Computed values

HISS predicts that H interstitial near the GeO₂–Ge(110) interface (within amorphous GeO₂, 4.8 Å off interface 2, attached to 1 O in charge state q = +1, to 1 O in charge state q = -1) (remark: one site in one model; shallow levels aren't counted; its depth differs with its charge) has a stable charge across the gap of Ge of 1 e.